Calculated properties

tetragonal BiN2Th2 in I4/mmm, pressurized to 2 GPa by DFT-r2SCAN => change in volume -2.627 %
chalcopyrite CuInSe2 in I-42d, pressurized to 0.5 GPa by DFT-PBE => change in volume -0.911 %
rhombohedral Cs2FI in R-3m, pressurized to 3 GPa by DFT-PBE => change in volume -15.05 %
trigonal N8Nb5Ta2V in P3m1, pressurized to 3 GPa by DFT-r2SCAN => change in volume -1.228 %
trigonal ordered Sn0.75Si1.25GeC in P3m1, pressurized to 2.5 GPa by DFT-r2SCAN => change in volume -2.347 %
trigonal MgNb2O9PbSr2 in P-3m1, pressurized to 15 GPa by DFT-PBE => change in volume -8.545 %
Nb3MoCrN5 in P3m1, at 3 GPa by DFT-PBEsol => change in volume -0.854 %
ZrWSiN in R3m, at 5 GPa by DFT (LDA) => change in volume -2.216 %
orthorhombic CuIn2 in Amm2, pressurized to 2 GPa by DFT-PBEsol => change in volume -3.267 %
hexagonal ReSe4Ta in P-6m2, pressurized to 1.5 GPa by PBE+D3(BJ) => change in volume -2.995 %
rhombohedral LaO3Sc in R-3c, pressurized to 4 GPa by DFT (LDA) => change in volume -2.151 %
tetragonal BaHfO6Ti2 in P4/mmm, pressurized to 16 GPa by DFT-r2SCAN => change in volume -6.876 %
w-BN in P63mc, at 2 GPa by DFT-PBE => change in volume -0.530 %
trigonal Bi2Sb2SnTe7 in P-3m1, pressurized to 0.5 GPa by PBE+D3(BJ) => change in volume -1.158 %
trigonal Al2InO6Sc in P-3m1, pressurized to 3 GPa by DFT-PBEsol => change in volume -1.431 %
PbCdS2 in P4/mmm, at 3 GPa by DFT-PBE => change in volume -4.553 %